{"compound": "Ta at the Σ17 (410)[001] symmetric tilt grain boundary in fcc Cu", "system": "substituting for Cu, 3.79 solute atoms per nm²", "method": "r²SCAN", "shortest Ta–Cu interatomic distance [Å]": 2.65, "Bader charge of the Ta solute [e]": 1.31, "solute-induced expansion normal to the boundary (relative to the clean boundary) [Å]": 0.05}